MACE-MPA-0 (machine-learned potential) predicts that In substituting for Cd (site 1 of 4) in Cd6SSe5 (space group R3) (1 in 12) has a substitution energy of 0.58 eV.
r2SCAN gives the point defect Bi_Ge (site 1 of 2) in ordered TiGe0.5Si1.5 (space group P2, No. 3) (1 in 6) a substitution energy of 1.98 eV.
LDA predicts that the point defect Lu_La in LaY3Se4 (space group Pm-3m, No. 221) (1 in 4) has a substitution energy of 0.23 eV.
PBEsol gives B substituting for Si (site 2 of 3) in wollastonite (CaSiO3) (space group P-1) (1 in 6) a substitution energy of 3.76 eV.